{"formula": "Co₇₅Zr₂₀P₅ metallic glass (at.%)", "xc": "r2SCAN", "remark": "a learned potential made the glass; some cells are partly ordered", "ρ [g/cm³]": 8.11}
{"formula": "a-(Al₂O₃)₀.₄₇(La₂O₃)₀.₂₇(SiO₂)₀.₂₆₁", "xc": "r2SCAN+rVV10", "remark": "a learned potential made the glass", "ρ [g/cm³]": 4.191, "E [GPa]": 96.753, "average cation coordination number": 5.148, "mean bond length ⟨d⟩ [Å]": 2.095, "formation energy E_f [eV atom⁻¹]": -3.379}
{"formula": "amorphous Zr75Ti25", "xc": "r2SCAN", "remark": "a learned potential made the glass", "ρ [g/cm³]": 6.123, "average coordination number": 12.065, "mean bond length ⟨d⟩ [Å]": 3.123, "formation energy E_f [eV atom⁻¹]": 0.136}
{"formula": "a-HfO₂–TiO₂ (85 mol% HfO₂, 15 mol% TiO₂)", "xc": "r2SCAN+rVV10", "remark": "a learned potential made the glass", "ρ [g/cm³]": 8.78}
{"formula": "an amorphous solid of 65.0% TeO2, 15.0% Li2O, 20.0% ZnO by moles", "xc": "r2SCAN+rVV10", "remark": "a learned potential made the glass", "ρ [g/cm³]": 5.00}
{"formula": "a-(La₂O₃)₀.₂₅₆(Nb₂O₅)₀.₂₄₈(TiO₂)₀.₄₉₆", "xc": "r2SCAN+rVV10", "remark": "a learned potential made the glass", "ρ [g/cm³]": 5.080, "E [GPa]": 85.202, "average cation coordination number": 6.278, "mean bond length ⟨d⟩ [Å]": 2.179, "formation energy E_f [eV atom⁻¹]": -3.355}
{"formula": "amorphous Si68Ca32 oxynitride with 60% N", "xc": "r2SCAN+rVV10", "remark": "a learned potential made the glass", "ρ [g/cm³]": 2.94}
{"formula": "amorphous Ge21Sn12Se67", "xc": "r2SCAN+rVV10", "remark": "a learned potential made the glass", "ρ [g/cm³]": 4.48}